Calculations on the (11-20) surface plane of CrTi2MoN4 in P3m1 (d_slab = 5.6 Å) with hybrid DFT (HSE06) yield a largest atomic spin magnetic moment of 2.463 μ_B. With r²SCAN+SOC, we obtain for the (11-20) surface of Sc3HfPd4 in R-3m (11.6 Å film) a density of states N(E) averaged over approximately E_F ± 0.2 eV of 0.688 states/eV per atom. With RPA@r²SCAN, we obtain for Cs2Rh2SeS3 in Cm an energy of mixing ΔE_mix (reference states: CsRhSe2 and CsRhS2, both in space group R-3m) of 1.886 meV per atom. Calculations on Ag5In3 in P3m1 with DFT (r2SCAN) yield a density of states N(E) averaged over approximately E_F ± 0.4 eV of 0.317 states/eV per atom. Calculations on a neutral Se interstitial in Cd3Zn2SSe4 in Cm (30-atom simulation cell) with DFT (r2SCAN) yield a maximum displacement of a host atom from its unrelaxed position of 1.033 Å. Calculations on Pb substituting for Ga in AgZnGaTe3 in Cm (16.7% Pb) with hybrid DFT (HSE06) yield a theoretical largest spacing between adjacent energy levels near the Fermi level of 0.581 eV and a theoretical HOMO-LUMO energy gap ΔE_HL of 0.000 eV. Calculations on the neutral Sr vacancy in SrMg2Y in P4/mmm (32-atom cell, chemical potentials of the pure elements) with DFT (PBEsol) yield a defect formation energy of 1.70 eV. With MACE-MPA-0 (machine-learned potential), we obtain for Ru2Ni3AlSi4 in Cmmm a formation enthalpy of -0.50 eV/atom. Calculations on Sr2Ca2S3O in Imm2 with vdW-DF-C09 yield a theoretical bandgap energy of 2.37 eV. With hybrid DFT (HSE06), we obtain for GaAl3As3Sb in P3m1 a formation enthalpy of -0.46 eV/atom. With DFT (PBEsol), we obtain for the (11-20) surface of MgTlO6I in P312 (7.8 Å film) an IP of 7.21 eV. Calculations on a neutral Mo-on-Cr antisite defect in NbMoCr4 in F-43m (24-atom cell, chemical potentials of the pure elements) with DFT (PBEsol) yield a defect formation energy of 0.52 eV. With HSE12s, we obtain for a film, in (001) orientation, of Mg2ZnO3 (slab thickness ca. 13 Å, Miller indices {100} referred to the underlying cubic lattice) a theoretical bandgap energy of 3.45 eV. With DFT (PBEsol), we obtain for CaMg3La2Pt4 in C222 a density of states N(E) averaged over approximately E_F ± 0.4 eV of 0.521 states/eV per atom, an isotropic shear modulus μ (Hill approximation) of 18.13 GPa, a Hill-averaged Young's modulus of 50.77 GPa, a highest zone-center phonon frequency of the computed cell of 342.9 cm⁻¹, an energy of mixing ΔE_mix (reference states: Mg2LaPt2 and Ca2LaPt2, both in space group I4/mmm) of 7.039 meV per atom and a VRH Poisson's ratio of 0.400. With DFT (r2SCAN), we obtain for the (100) surface of Mg2SnSiP4 in I-4 (11.6 Å film) an IP of 5.17 eV. With DFT (r2SCAN), we obtain for a Co substitutional on Al in AlB2 in P6/mmm (site fraction 1/18) a lattice constant a of 2.993 Å, a cell parameter along the c axis of 3.243 Å, a mean distance between the dopant and its 12 nearest neighbours of 2.373 Å and a relative change in volume per atom of -0.755 %. Calculations on AgHg3SbO6 in R-3c with BLYP (remark: doubtful: it includes the strain energy of another functional's geometry) yield a formation enthalpy of -0.48 eV/atom. With DFT (LDA), we obtain for P substituting for Se (site 2 of 2) in Ti3S4Se2 in P3m1 (1 in 8) a density of states N(E) averaged over approximately E_F ± 0.4 eV of 0.287 states/eV per atom. Calculations on the (11-20) surface plane of RbLi2AcBi2 in P-3m1 (d_slab = 4.9 Å) with HSE03 yield a theoretical bandgap energy of 1.02 eV. Calculations on the (010) surface plane of V3W3Cr2 in Immm (d_slab = 6.4 Å) with DFT (r2SCAN) yield a density of states N(E) averaged over approximately E_F ± 0.2 eV of 1.083 states/eV per atom. Calculations on a neutral H interstitial defect in Cr3GaHfSe8 in R3m (26-atom simulation cell) with r²SCAN+rVV10 (remark: doubtful: the moment doesn't fit the electron count, so bands are partly filled on this k-mesh) yield a net spin magnetization integrated over the cell of 18.43 μ_B and a largest atomic spin magnetic moment of 3.127 μ_B. Calculations on the (100) surface plane of Pd8Al2Sb in C2/m (d_slab = 19.8 Å) with DFT (r2SCAN) yield a density of states N(E) averaged over approximately E_F ± 0.2 eV of 0.400 states/eV per atom. With DFT (r2SCAN), we obtain for Sn4S3Se4Te in Pm a theoretical HOMO-LUMO energy gap ΔE_HL of 0.000 eV. With DFT (r2SCAN), we obtain for the (001) surface plane of MoSi2-type OsAl2 (d_slab = 12.4 Å) a specific surface energy of 2.15 J/m^2. With AM05, we obtain for Ta4CrRh in P2/m a density of states N(E) averaged over approximately E_F ± 0.4 eV of 0.672 states/eV per atom. Calculations on the (100) surface of Cu2InFeSe4 in I-42m (11.3 Å film) with DFT (r2SCAN) yield a workfunction of 5.21 eV. With DFT (r2SCAN), we obtain for a Hf substitutional on Ti in Ag2Cu2TiS4 in I-42m (site fraction 1/4) a lattice constant a of 5.557 Å, a cell parameter along the c axis of 11.74 Å, a mean distance between the dopant and its 4 nearest neighbours of 2.377 Å and a relative change in volume per atom of 1.454 %. With SCAN, we obtain for the (100) surface plane of InGaSSe in Pmn21 (d_slab = 7.7 Å) (remark: doubtful: it includes the strain energy of another functional's geometry) a specific surface energy of 0.45 J/m^2. With DFT (LDA), we obtain for the neutral Co vacancy (next to 6 Co, 1 Cu and 7 Ti) in Ti3Co4Cu in R-3m (32-atom simulation cell) a density of states N(E) averaged over approximately E_F ± 0.4 eV of 0.727 states/eV per atom. With DFT (PBEsol), we obtain for In2B25P27 in I-4m2 (middle pair) a pair interaction energy (negative = attractive) of -0.760 eV. With hybrid DFT (HSE06), we obtain for a neutral As-on-Al antisite defect (next to 1 As and 3 Sb) in In4Al4As3Sb5 in Cm (32-atom cell, chemical potentials of the pure elements) (remark: doubtful: it includes the strain energy of another functional's geometry) a defect formation energy of 1.97 eV. With SevenNet-0 (machine-learned potential), we obtain for the (10-10) surface plane of Mn2Rh3Sb in P-3m1 (d_slab = 11.3 Å) a specific surface energy of 1.60 J/m^2.